| crystal | symmetry | case | functional | result |
|---|---|---|---|---|
| TaHf4VC6 | P1, #1 | neutral vanadium antisite on the Hf site (site 3 of 4), 36-atom simulation cell | r2SCAN+SOC | density of states within about 0.4 eV of the Fermi energy 0.326 states/eV per atom |
| AlInNSb | P3m1, #156 | neutral In monovacancy, 36-atom simulation cell | PBEsol | density of states within about 0.4 eV of the Fermi energy 0.202 states/eV per atom |
| Mo3Ti5 (110) surface | P4/mmm, #123 | t_film = 6.7 Å | EAM (force field) | surface energy per unit area 1.61 J/m2 |
| RhKRb2F6 | Fm-3m, #225 | - | HSE06 | theoretical energy band gap 4.74 eV |
| Al5InSb6 | Pm, #6 | neutral Sb monovacancy (site 6 of 6), 48-atom simulation cell | r2SCAN | mean outward NN displacement Δr around the defect -0.223 Å; maximum host-atom displacement 0.937 Å |
| ordered NbAs0.125P0.875 | Amm2, #38 | S-on-P substitution (site 4 of 5), 1/14 substitution | PBEsol | substitution energy E_sub -0.33 eV |
| Ag2Pd9Sc | P4/mmm, #123 | neutral Sc antisite on the Pd site (site 3 of 4), 24-atom simulation cell | HSE06 | density of states within about 0.4 eV of the Fermi energy 0.404 states/eV per atom |
| Cd2Rb2OSe2 (010) surface | C2/m, #12 | t_film = 8.5 Å | r2SCAN+D4 | electron affinity (EA) 2.71 eV |
| Pt7MnSr2P3 | F222, #22 | S-on-P substitution (4-fold site), 1/6 substitution | HSE06 | total magnetization of the cell 10.55 Bohr magnetons; highest spin magnetic moment among all atomic sites 4.505 Bohr magnetons |
| zirconium dioxide | - | (001)-oriented film, about 8 Å thick, with selenium in place of the outermost oxygen | PBEsol | electron affinity (EA) 5.10 eV |
| ordered MoS1.75Te0.25 | Cm, #8 | neutral S monovacancy (site 6 of 7), 24-atom simulation cell | rev-vdW-DF2 | theoretical ε(lowest unoccupied) − ε(highest occupied) 0.149 eV |
| alpha-ruthenium tetraphosphide (010) surface | - | t_film = 9.3 Å | PBEsol | surface energy per unit area 1.99 J/m2 |
| ZnSc2O4 | R3m, #160 | - | BLYP | theoretical widest band gap in the vicinity of the Fermi level 3.625 eV; theoretical ε(lowest unoccupied) − ε(highest occupied) 3.625 eV |
| VZr2Te6 | - | neutral Te monovacancy (next to 3 Zr) in a sheet, 27-atom simulation cell | PBEsol | distance between the outermost atomic planes 3.747 Å; mean outward NN displacement Δr around the defect 0.256 Å; maximum host-atom displacement 0.333 Å |
| AuNi (001) surface | P4/nmm, #129 | t_film = 13.9 Å | LDA | net spin moment 0.22 μB per atom |
| ZnCu6Au5 | Immm, #71 | Hg-on-Au substitution (site 2 of 3), 1/15 substitution | PET-MAD-S 1.6 (machine-learned potential) | substitution energy E_sub 0.58 eV |